[RPBE//r2SCAN+rVV10] TiN(111) + 1 ML O (next-layer N sites) + 1/3 ML H (on O), reaction O-H* + TiCl4 → O-TiCl3* + HCl, 0.93 nm² supercell (remark: not checked against measurements; a structure isn't fully relaxed): E(adsorbed products) − E(separated reactants) = 0.61 eV, overall reaction energy, separated reactants to separated products = 0.46 eV, energy cost of desorbing the volatile by-product = -0.15 eV
[PBEsol + Boltzmann transport with a constant relaxation time] Sr3Ag2 (R-3), r2SCAN structure (remark: the same calculation in r2SCAN missed its lab check on Hall coefficients for a constant mean free path): ordinary R_H at 295 K (H ∥ a, low-field limit, negative if electron-like) = -2.72 ×10⁻¹⁰ m³/C, ordinary part of the weak-field Hall coefficient at 295 K for H//c (R_H < 0 if electron-like) = -0.719 ×10⁻¹⁰ m³/C, ordinary Hall coefficient R_0 in the weak-field limit at 295 K, averaged over directions (negative for electron-like carriers) = -2.05 ×10⁻¹⁰ m³/C
[scalar-relativistic r2SCAN] two-atom system of uncharged S and Sc in free space, lowest state identified, atoms colliding head-on, vs. initial relative kinetic energy (remark: not checked against measurements): minimum approach distance at an energy of 1000 eV = 0.4529 Å, minimum approach distance at an energy of 3000 eV = 0.2949 Å
[r2SCAN on HSE06 geometries] α-Al2O3 (R-3c), vacancy of O next to interstitial H, charge 0, spin 1/2, about C1 symmetry, nucleus: O with 4 Al at 1.80 to 2.02 Å, 2.02 Å from the atom with the most spin (remark: this charge is never the stable one): eQV_zz/h at the ¹⁷O nucleus = 2.00 MHz, Voronoi spin population of the atom = 0.083 electrons
[r2SCAN+rVV10] freestanding (001)-oriented rutile TiO2 (P42/mnm) film 7 cation layers thick, adsorbate-free (remark: not checked against measurements; these methods wrongly put other TiO2 phases below rutile): energy with the rutile-structured bulk (P42/mnm) taken as zero = 714.1 meV per cation
[rev-vdW-DF2//r2SCAN+rVV10] amorphous SiO2 with 4.1 OH per nm², reaction O-SiH(NMe2)2* + H2O → O-SiH(NMe2)(OH)* + HNMe2 (co-reactant's ligand exchange; following O-H* + SiH(NMe2)3 → O-SiH(NMe2)2* + HNMe2; the grafted Si is bonded to one O of the surface), 1.45 nm² cell (remark: not checked against measurements; one patch of a glass that a learned potential made; the by-product is still bonded): reaction energy excluding product desorption (separated reactants to adsorbed products) = -0.37 eV, energy needed to release the adsorbed product into the gas phase = 0.14 eV
[r²SCAN] amorphous In-Ga oxide (In:Ga = 3:1), O atom (bonded to 3 In and 1 Ga; 2.93 Å from the defect) at an O vacancy holding one H (charge +1; as H on metal; the missing O was bonded to 2 In and 1 Ga; nearest metals Ga at 1.8 Å, In at 2.6 Å, In at 2.6 Å, Ga at 2.9 Å and In at 3.6 Å) (remark: such values missed their lab check; a learned potential made the glass): ¹⁷O quadrupole coupling constant (C_Q) = 4.85 MHz, EFG asymmetry parameter η = 0.47
[DLPNO-CCSD(T)/CBS//B3LYP-D4 plus ωB97M-V/SMD solvation] the aqueous cleavage of the Si-O bond of Si(OSiH3)(OH)2-OSiH3 (a cluster model of SiO2) by HF with H3O⁺, 3 further explicit waters, etchant at 1 mol/L, its parts already together, associative path (remark: this method missed its lab check): Gibbs free energy of the third intermediate (adduct) relative to the separated reactants at 25 °C = 38.5 kJ/mol, Gibbs free energy change at 25 °C on going from the separated reactants to transition state 4 (breaking of the Si-O bond) = 41.5 kJ/mol, relative Gibbs energy of the post-reaction complex (25 °C, separated reactants as zero) = 18.6 kJ/mol
[GGA-PBEsol] cobalt metal (Co) (P63/mmc), free-standing 1.39 nm thick (0001) film, thickness of 7 atomic planes (remark: not checked against measurements): E − E_bulk per atom at 0 K = 0.235 eV per atom, (E − E_bulk)/A at 0 K (A the nominal surface area) = 2.53 J/m²
[B3LYP-D4/C-PCM] third intermediate in the aqueous cleavage of the Ta-O bond of TaO(OH)2-OTaO(OH)2 (a cluster model of Ta2O5) by HF2⁻, 3 further explicit waters, etchant at 1 mol/L, a path on which the metal first binds the new group; at this point: with the bond whole and a new group other than water on the metal: tantalum–oxygen separation along the bond to the leaving group = 2.140 Å
[HSE06 on r2SCAN geometries] a-In–Ga–Zn–O with cation ratio In:Ga:Zn = 4:2:3, O atom (bonded to 2 In, 1 Ga and 1 Zn; to 1 In, 1 Ga and 1 Zn without the defect; 3.12 Å from the defect) at interstitial H (charge +1; as a hydroxyl; nearest metals Ga at 2.4 Å, Zn at 2.5 Å, In at 2.5 Å, Zn at 2.7 Å and In at 2.7 Å) (remark: such values missed their lab check; a learned potential made the glass): ¹⁷O quadrupole coupling constant (C_Q) = 4.91 MHz
[LDA] 5L-WSe2 in the AbA BcB AbA CaC AcA configuration, site order: bottom to top, uppercase = anion (remark: not checked against measurements): average electrostatic potential at the atoms of layer 2 relative to those of layer 1 (layers numbered from the bottom) = -49.4 mV, average electrostatic potential at the atoms of layer 3 relative to those of layer 2 (layers numbered from the bottom) = 62.6 mV, average electrostatic potential at the atoms of layer 4 relative to those of layer 3 (layers numbered from the bottom) = 64.6 mV, average electrostatic potential at the atoms of layer 5 relative to those of layer 4 (layers numbered from the bottom) = -12.2 mV
[GGA-PBEsol] β-phase Si3N4 (0001) surface with areal densities of 6.0 NH2/nm² and 6.0 NH/nm², band of the scissor of NH2 bonded to Si (one mode per cell) at the reacting site after the step N-H* + SiH3(NiPr2) → N-SiH3* + HNiPr2, cell area 1.5 nm² (remark: such values missed their lab check in r2SCAN+rVV10; the product may have lower forms): harmonic wavenumber = 1441 cm-1
[r2SCAN+rVV10] 1.8 HF per nm² adsorbed on hydroxylated wurtzite ZnO(0001) with 5.6 bridging OH per nm², 1.08 nm² surface cell (remark: a rebuilt layer, which a real surface needn't reach; the polar slab has an unscreened field): mean Bader charge of added H bonded to 1 O = 0.64 e, average H–O bond length of added H bonded to 1 O = 0.988 Å
[RPBE] molybdenum (Mo) (Im-3m), (111) equi-biaxial tensile straining with free Poisson relaxation perpendicular to the plane: mean in-plane Cauchy stress at a biaxial strain of 0.8% = 2.97 GPa, mean in-plane Cauchy stress at a biaxial strain of 2% = 7.30 GPa, mean in-plane Cauchy stress at a biaxial strain of 4% = 14.0 GPa
[r2SCAN+rVV10] wurtzite AlN alloyed with Y at 16.7% of the cation sites, (0001) film, -2% epitaxial strain, one Al40Y8N48 SQS supercell: average Bader charge of Al = 2.49 e, average Bader charge of Y = 1.96 e, average Bader charge of N = -2.40 e
[r2SCAN+rVV10] Ruddlesden-Popper Sr2TiO4 with 2 Sr replaced by La and 2 Ti replaced by Al per 4 formula units, lowest arrangement found, stress-free, space group Pmma, the ideal Ruddlesden-Popper cell's axes a ≤ b (remark: this method missed its lab check): frequency of the soft mode polarized along a = 126 cm-1, frequency of the b-polarised soft phonon = 126 cm-1, frequency of the soft mode polarized along c = 137 cm-1, soft-mode share of the a-axis lattice permittivity = 0.11, fractional soft-mode contribution to ε_ion along b = 0.11, fraction of the c-axis ionic permittivity due to the soft mode = 0.15
[ωB97M-V//ωB97X-D3(BJ)] the gas-phase dissociative electron attachment e⁻ + Zn(allyl)Me → ZnMe⁻ + allyl (remark: not checked against measurements): E_th (thermochemical, 0 K) = 1.64 eV
[r2SCAN-D4//PBE0-D3(BJ)] the gas-phase reaction Ga(dmap) + H2O → Ga(OH) + Hdmap, dmap: 1-dimethylamino-2-propoxo (remark: not checked against measurements): ΔrH(298 K) = 34.9 kJ/mol
[HSE] ordered Hf0.5Zr0.5O2 (Pc), pair made of an Al-on-Zr substitution and a N-on-O substitution, atomically ordered alloy, global-minimum geometry for each charge state q (remark: the supercell may bias an open shell's anisotropy; not checked against measurements): E_f(strained) − E_f(unstrained) for q = -1 at E_F = E_VBM, hydrostatic ΔV/V_0 = -1.5% = -26 meV, E_f(strained) − E_f(unstrained) for q = -1 at E_F = E_VBM, hydrostatic ΔV/V_0 = +1.5% = 16 meV, ΔE_form (-2% biaxial strain, (001) plane, q = -1, E_F at VBM) = -143 meV, ΔE_form (+2% biaxial strain, (001) plane, q = -1, E_F at VBM) = 14 meV, strain-induced shift in formation energy for charge state q = -1 with E_F at the valence band maximum, uniaxial stress along [100], ε = -1% = -10 meV, strain-induced shift in formation energy for charge state q = -1 with E_F at the valence band maximum, uniaxial stress along [100], ε = +1% = -5 meV
[RPBE//rev-vdW-DF2] ring-opening reaction of cyclo[C(CHC)CCCHCH]* to adsorbed CCHCHC(C)CHC over Ir(111) (remark: not checked against measurements): ΔE_rxn (species adsorbed separately) = -0.69 eV
[CCSD(T)//ωB97X-D3(BJ)] SO(OH) + O⁻ channel of DEA to gaseous SO2(OH) (remark: not checked against measurements): E_th (thermochemical, 0 K) = 2.36 eV
[rev-vdW-DF2] WHOCl3 adsorbed on W(110) (remark: some starts fell apart, so it may be short-lived): shortest W(adsorbate)–W(surface) bond length = 2.58 Å, shortest adsorbate-to-substrate Cl–W bond distance = 2.51 Å, shortest adsorbate-to-substrate H–W bond distance = 1.90 Å, shortest adsorbate-to-substrate O–W bond distance = 2.07 Å, longest W-Cl bond length in the adsorbate = 2.50 Å, d(W–H) in the adsorbate = 1.82 Å
[harmonic transition-state theory on rev-vdW-DF2] loss of Br from Al(N(CH3)2)3Br* to form Al(N(CH3)2)3* + Br* on the Al3Sc(111) facet with a mixed aluminum–scandium top layer (remark: this method missed its lab check on barriers): log10 k_fwd (s⁻¹) at 200 °C = 8.8, log10 k_fwd (s⁻¹) at 300 °C = 9.9, log10 k_fwd (s⁻¹) at 400 °C = 10.6, log10 of the reverse rate coefficient in s⁻¹ per surface site at 300 °C, for unit coverages of the reacting species = 5.4